SnSiO4 (Cmmm), +2.4% biaxial strain in the (001) plane | PBEsol | lowest optical phonon frequency at Γ (imaginary shown as negative) 149.1 cm-1
Sr2HfRuO6 (C2/m), (100) biaxial strain, ε = -1% | PBEsol | magnetic moment 0.20 μB/atom
Ge8Si7C (Cm), under an applied pressure of 4 GPa | MS2 | cell volume per atom 19.1 Å3/atom
CaYAl8 (Cmmm) | PW91 | N(E) within ~0.2 eV of EF 0.539 states/eV per atom
MoNbTi2O8 (C2/m) | PBEsol | magnetic moment 0.15 μB/atom
VWO5 (Pmn21) | CHGNet 0.3.0 (machine-learned potential) | lowest optical phonon frequency at Γ (imaginary shown as negative) 23.41 cm-1
SnGe2 (Pnnm) | PBE | N(E) within ~0.2 eV of EF 0.501 states/eV per atom
Na2PtH6 (Fm-3m), biaxially strained by +3% in the (001) plane, cell otherwise fixed | GW (G₀W₀@PBE) | computed min. direct gap 6.616 eV
MnCoPd (P3m1) | SevenNet-0 (machine-learned potential) | C44 72.89 GPa | Voigt-Reuss-Hill Poisson ratio ν_VRH 0.348 | speed of sound (longitudinal, polycrystalline) 6.318 km/s | polycrystalline transverse sound velocity 3.051 km/s | θD from elastic constants 443.8 K
GaN (P63/mmc) | HSE06@PBE | computed min. direct gap 2.810 eV [measured: GaN (P63mc): band gap 3.39 eV (300 K)]
Sn2SiS4 (P21/c), uniaxial [010] strain of +3% | LDA | harmonic average of the effective mass of holes over crystal directions 1.610 m₀
Au3Cu3Sn2 (Amm2) | PBEsol | length of lattice vector a 4.401 Å | b 6.091 Å | length of lattice vector c 9.862 Å | density ρ 12.80 g cm⁻³ | avg. NN distance rNN 2.661 Å | shortest Sn–neighbor distance in the first coordination shell 2.719 Å